Computed values

1. orthorhombic La₇Ni₁₆ [Fmm2, #42], Co_Ni (6-fold site), sublattice concentration 1/32: r2SCAN+rVV10 DOS near E_F (about ±0.4 eV) 0.647 states/eV per atom
2. monoclinic MoRuGe₂ [P2₁, #4]: DFT-PBEsol DOS near E_F (about ±0.4 eV) 0.666 states/eV per atom, mixing energy relative to RuGe and MoGe in the P213 structure 16.72 meV per atom
3. rhombohedral SnGe₃Si₁₀ [R3m, #160], In_Ge (site 2 of 3), sublattice concentration 1/9: DFT-r2SCAN DOS near E_F (about ±0.4 eV) 0.079 states/eV per atom
4. monoclinic Ca₃Ir₂Si₄ [C2/m, #12]: SG4 DOS near E_F (about ±0.4 eV) 0.416 states/eV per atom
5. B8 AlAs: r2SCAN+SOC (remark: doubtful) DOS near E_F (about ±0.4 eV) 0.178 states/eV per atom
6. Pt3Ag5 [P4/mmm], Mg substituting for Ag (site 2 of 3), 1 in 20: DFT-r2SCAN DOS near E_F (about ±0.4 eV) 0.680 states/eV per atom
7. Ti2NiSi2 [P4/mbm]: HISS DOS near E_F (about ±0.4 eV) 0.332 states/eV per atom
8. rhombohedral Hf₅ZrVN₇ [R3m, #160], C_N (site 5 of 7), 4.76% C substitution: DFT (LDA) DOS near E_F (about ±0.4 eV) 0.405 states/eV per atom, largest single-site spin moment (m_max) 0.002 μB
9. hexagonal Sc₃Pd₂PtSn₃ [P-6, #174]: TM DOS near E_F (about ±0.4 eV) 0.395 states/eV per atom
10. tetragonal SrPd₄In₆ [I-42m, #121]: DFT-HSE06 DOS near E_F (about ±0.4 eV) 0.390 states/eV per atom
11. SrZn3Ga [I4mm], Al substituting for Ga, 1 in 5: GAM DOS near E_F (about ±0.4 eV) 0.482 states/eV per atom
12. YbCd2 [P63/mmc]: DFT-r2SCAN (remark: doubtful) DOS near E_F (about ±0.4 eV) 3.640 states/eV per atom